Simulation summary

Q: What does HSE06 ΔSCF on r2SCAN geometries give for a Ga atom (neighbours O at 1.88, 1.92, 1.96 and 1.97 Å; H at 1.86 Å; nearest metal In at 3.01 Å; 1.86 Å from the defect) at an O vacancy holding one H (charge +1; as H on metal; the missing O was bonded to 3 In and 1 Ga; nearest metals Ga at 2.0 Å, In at 2.3 Å, In at 2.4 Å, In at 2.5 Å and In at 2.9 Å) in amorphous In-Ga-Zn oxide (In:Ga:Zn = 3:1:1) (remark: not checked against measurements; a learned potential made the glass; without the cell's charged background, about 0.2 eV higher per unit of positive charge)?
A: The core-level Ga 2p binding-energy shift (relative to its element's mean in the defect-free film) is 0.27 eV.

Task: estimate the LAK + Boltzmann transport with a constant mean free path result for hexagonal Hf1 Ni3 (P63/mmc) (r2SCAN structure) (remark: the same calculation in r2SCAN missed its lab check; the mean Hall coefficient's sign depends on the scattering that is assumed; so anisotropic that a polycrystal's value can lie far from the mean).
Answer: ordinary weak-field Hall coefficient at 295 K (negative if electron-like) (field along a) -10.0 ×10⁻¹⁰ m³/C, ordinary weak-field Hall coefficient at 295 K (negative if electron-like) (field along c) 12.8 ×10⁻¹⁰ m³/C and ordinary weak-field Hall coefficient at 295 K (negative if electron-like) (averaged over directions) -2.40 ×10⁻¹⁰ m³/C

Q: What does r2SCAN+rVV10 give for the etch step HF(g) → F (on 1 Ga) + H (on 1 N) (HF splitting its H-F bond, starting over Ga and N) on adsorbate-free GaN(10-10) (0.99 nm² cell) (remark: not checked against measurements; no saddle was found)?
A: The activation barrier (from the start of the path) is 0.00 eV.

Task: estimate the r2SCAN+rVV10 on rev-vdW-DF2 geometries result for an ordered monolayer of the amine C18H39N (R-NH2 → RNH2*, R = octadecyl) on bare α-Al2O3(0001) (remark: this kind of calculation missed its lab check).
Answer: packing density with the lowest energy per molecule (out of 2.56, 3.41 and 5.11) 2.56 molecules/nm²

Task: estimate the PBEsol result for a single Ru adatom on Ta(110) with 0.25 ML Al substituted into the top layer (remark: the same calculation in r2SCAN+rVV10 missed its lab check on metal adatoms; the added element's arrangement is assumed).
Answer: adsorption energy from the free atom (negative if bound) -7.593 eV

Q: What does LDA give for anatase TiO2 ((001) film at 0% biaxial strain, space group I41/amd) (remark: not checked against measurements)?
A: The strain energy relative to the stress-free cell is 0.0 meV per formula unit and the mean in-plane stress (positive if tensile) is 0.0 GPa.

Task: estimate the DLPNO-CCSD(T)/CBS//B3LYP-D4 plus ωB97M-V/SMD solvation result for the aqueous cleavage of the Si-Si bond of SiF3-SiH3 (a cluster model of silicon) by F⁻ (3 further explicit waters, etchant at 1 mol/L, associative path) (remark: this method missed its lab check).
Answer: Gibbs energy barrier at 25 °C (largest rise from the reactants or any minimum reached first) 82.0 kJ/mol and log10 of the Eyring rate per bond in s⁻¹ (25 °C, 1 mol/L of etchant) -1.6

Task: estimate the r2SCAN+rVV10 with HSE06 band edges + a hydrogenic model with r2SCAN's band mass result for a F interstitial defect (F_i) in rhombohedral indium monoselenide (in the growth that favours it most, with chemical potentials relative to the elements of -3.59 eV for F) (remark: a lower state may be missing; not checked against measurements).
Answer: formation energy with Fermi level at valence band top (charge 0) 0.94 eV

Q: What does B2GP-PLYP-D3(BJ)//ωB97X-D3(BJ) give for the gas-phase electron-impact dissociative ionization AsO(OH) + e⁻ → O⁺ + As(OH) + 2e⁻ (remark: not checked against measurements)?
A: The thermochemical threshold energy at 0 K is 19.25 eV.

Task: estimate the PBEsol result for He diffusing interstitially in fluorite-type cobalt disilicide (Fm-3m) (path: the lowest for long-range travel) (remark: not checked against measurements).
Answer: migration barrier 3.17 eV, migration volume (positive if pressure raises the barrier) 7.3 Å³, slope of the migration barrier with tensile biaxial strain in the (001) plane (minimum over orientations) -92 meV/%, slope of the migration barrier with tensile biaxial strain in the (001) plane (maximum over orientations) -58 meV/%, slope of the migration barrier with tensile strain under uniaxial stress along [100] (minimum over orientations) -29 meV/% and slope of the migration barrier with tensile strain under uniaxial stress along [100] (maximum over orientations) -7 meV/%

Task: estimate the r2SCAN+rVV10 result for the reaction Hf(CH3COO)2* + CH3COOH(g) → Hf(CH3COO)3* + H* (on O) at a top Hf atom (originally bonded to 5 O) on bare a-HfO2 (1.19 nm² cell) (remark: not checked against measurements; a state may be metastable; one patch of a glass that a learned potential made).
Answer: reaction energy of the ligand's uptake -1.16 eV

Q: What does HSE06 on r2SCAN geometries give for an O atom (bonded to 1 In, 1 Ga and 2 Zn; 3.46 Å from the defect) at an O vacancy holding one H (charge -1; as H on metal; the missing O was bonded to 2 In, 1 Ga and 1 Zn; nearest metals In at 1.6 Å, In at 2.0 Å, Zn at 2.2 Å, Ga at 3.3 Å and Ga at 3.4 Å) in glassy InGaZnO4 (remark: such values missed their lab check; a learned potential made the glass; metals trap two of the electrons, and in HSE06 such forms are almost never as stable as charge +1)?
A: The quadrupole coupling C_Q of ¹⁷O is -3.99 MHz.

Q: What does optB88-vdW//PBE0-D3(BJ) give for the gas-phase reaction CH3C(O)NCH2 → CH2CO + CH2NH (remark: not checked against measurements)?
A: The reaction enthalpy at 298 K is 113.2 kJ/mol.

Q: What does HSE06 give for Be-Zr co-doped wurtzite GaN with 16.7% Be and 16.7% Zr on the cation sites (stress-free, one quasi-random Ga32Be8Zr8N48 cell, single domain) (remark: not checked against measurements)?
A: The piezoelectric constant e33 is 1.98 C/m², the piezoelectric constant e31 is -0.45 C/m², the piezoelectric constant e15 is -0.15 C/m² and the piezoelectric constant e31,f of a clamped film is -1.29 C/m².

Task: estimate the r2SCAN + Boltzmann transport with a constant mean free path result for monoclinic Ba2 Mg3 Si4 (C2/m) (r2SCAN structure, axes b < a < c) (remark: this method missed its lab check; a component's sign depends on the scattering that is assumed; the bands' parts of the mean Hall coefficient nearly cancel, so unequal scattering could change even its sign).
Answer: ordinary weak-field Hall coefficient at 295 K (negative if electron-like) (averaged over directions) 4.01 ×10⁻¹⁰ m³/C

Q: What does r²SCAN give for manganese at the Σ7 (0001) twist grain boundary in hexagonal close-packed ruthenium (most stable site, one solute atom per 1.33 nm²)?
A: The shortest Mn-Ru distance from the solute is 2.58 Å, the Bader charge of the Mn solute is 0.72 e, the Hirshfeld magnetic moment of the Mn solute is 3.40 μB and the Voronoi volume of the Mn solute is 14.2 Å³.